Computed values

CuGaTe2 (copper gallium telluride) (R-3m), cell parameters taken from CuAlTe2
functional: PBEsol
mean distance to the nearest neighbour: 2.758 Å
mean distance from the Ga site to its 6 nearest neighbours: 2.861 Å

MgGeO3 (magnesium metagermanate) (C2/m), (001) biaxial strain, ε∥ = +3%, ε⊥ = 0
functional: PBEsol
mean electron effective mass: 0.29 m_e

Ni3TlTe3 (P63/m)
functional: LDA
density of states within about 0.4 eV of the Fermi level: 0.903 states/eV per atom

In2AlPSb2 (I-4m2)
functional: SCAN
mean electron effective mass: 0.05 m_e

Pb2SnTiO6 (Pmm2)
functional: r2SCAN
mean electron effective mass: 0.65 m_e

CuCoTiO4 (Imma)
functional: PET-OMAD-S (machine-learned potential)
lowest optical phonon at the zone centre (negative if imaginary): -57.43 cm⁻¹

Ti2HfO5 (Cm), -2.4% (001) biaxial strain
functional: PBEsol
density of states within about 0.4 eV of the Fermi level: 0.307 states/eV per atom
energy relative to the unstrained cell: 15.93 meV/atom
mean in-plane stress, positive in tension: -9.465 GPa

Mn2PtNi5 (P4/mmm), -3% uniaxial strain along [100]
functional: LDA
density of states within about 0.2 eV of the Fermi level: 1.286 states/eV per atom
spin polarisation near the Fermi level: 22.75 %
largest spin moment on one atom: 2.983 μB

AgAu2In (F-43m)
functional: PBEsol
volume: 17.9 Å³/atom

MgZnO2 (R-3m), +1.2% uniaxial strain along [0001]
functional: PBE+D3
volume: 9.8 Å³/atom

ordered Mg0.5Cd0.5Te (R3m)
functional: PBE
density: 4.604 g/cm³
mean distance to the nearest neighbour: 2.831 Å
lattice constant a: 4.646 Å
lattice constant c: 22.69 Å
mean distance from the Te site to its 4 nearest neighbours: 2.842 Å

ordered Ge0.5Si0.5O2 (Cmmm), +2.4% (001) biaxial strain
functional: PBEsol
volume: 8.9 Å³/atom

TiSiC2 (P3m1), uniaxial [1-100] strain of +4.5%, laterally clamped
functional: r2SCAN
uniaxial stress, positive in tension: 14.60 GPa

CoNi2Si6 (Immm)
functional: PBE
remark: doubtful: it includes the strain energy of another functional's geometry
formation energy: -0.42 eV/atom

CsNaCl2 (Cmcm)
functional: revPBE+D3(BJ)
calculated smallest direct gap: 4.903 eV

ordered In0.25Ga0.75Te0.5Se0.5 (P3m1)
functional: PET-OMat-S+D3(BJ) (machine-learned potential)
elastic constant C44: 11.19 GPa

HfSiO4 (hafnium silicate) (P21/c)
functional: PBEsol
mean electron effective mass: 1.34 m_e

stannite CZTS, uniaxial [001] strain of -3%, laterally clamped
functional: MACE-MPA-0 (machine-learned potential)
energy relative to the unstrained cell: 5.015 meV/atom
uniaxial stress, positive in tension: -2.694 GPa

LiPdVO4 (Imma)
functional: PBE+U
formation energy: -1.89 eV/atom

ordered Sn0.25Si0.25Ge0.5 (P-4m2), [001] axis strained uniaxially by +2.4%
functional: r2SCAN
remark: without LO-TO splitting
highest zone-center phonon frequency: 381 cm-1

InCuO (C2/m)
functional: PBE
lattice constant a: 6.593 Å
lattice constant b: 6.446 Å
lattice constant c: 10.44 Å
density: 5.926 g/cm³
mean distance to the nearest neighbour: 1.996 Å
β of the conventional cell: 100.8 °

ZrW2NbC4 (Pmm2), P = 5 GPa
functional: LAK
calculated band gap: 0.00 eV

Mg3ScAg4 (Im-3m)
functional: optB88-vdW
density of states at the Fermi level: 0.660 states/eV per atom

Sc5InN6 (P4/mmm)
functional: PET-MAD-S 1.6 (machine-learned potential)
formation energy: -1.84 eV/atom